Computed values

r²SCAN predicts that the (310) surface of Tm2CdGe2 (space group P4/mbm) has a surface energy σ of 1.16 J m-2.
r2SCAN+rVV10 predicts that the (1 0 0) Ti2ErNaO6 surface (space group Pmc2_1) has a surface energy σ of 1.26 J m-2.
r²SCAN gives the (1 0 0) In5Li2 surface (space group P4/mbm) a surface energy σ of 0.54 J m-2.
r²SCAN predicts that the (0 0 1) Ga4Y2Ba6O15 surface (space group P2/c) has a surface energy σ of 0.99 J m-2.
r²SCAN gives the (1 1 1) antiperovskite tetrairon mononitride surface a surface energy σ of 2.11 J m-2.
r²SCAN predicts that the (1 1 0) Sc5O surface (space group C2/c) has a surface energy σ of 1.32 J m-2.
r2SCAN+rVV10 gives the (01-18) surface of As2SeS2 (space group R-3m) (remark: perhaps lowered by a distortion) a surface energy σ of 0.22 J m-2.
r²SCAN predicts that the (211) surface of Mo2Si (space group I4/mcm) has a surface energy σ of 2.45 J m-2.
r²SCAN gives the (1 1 0) Ga4GeS4 surface (space group Pa-3) a surface energy σ of 0.75 J m-2.
r²SCAN predicts that the (1 0 -1) TaAuCa2O6 surface (space group P2_1/m) has a surface energy σ of 1.20 J m-2.
r2SCAN+rVV10 gives the (100) surface of Ba8AuBi5 (space group I-4) a surface energy σ of 0.62 J m-2.
r²SCAN gives the (1 0 1) Pd5Sr2Sb3 surface (space group Ibam) a surface energy σ of 0.71 J m-2.
r²SCAN gives the (101) surface of CeHf7O16 (space group P1) (remark: may be polar) a surface energy σ of 1.40 J m-2.
r²SCAN gives the (10-11) AlFe3Sc2 surface (space group R-3m) a surface energy σ of 2.00 J m-2.
r²SCAN predicts that the (101) surface of Ti2V2C3 (space group C2/m) has a surface energy σ of 2.31 J m-2.
r²SCAN predicts that the (11-24) surface of Zr4CuAl (space group P-6m2) (remark: perhaps lowered by a distortion) has a surface energy σ of 1.80 J m-2.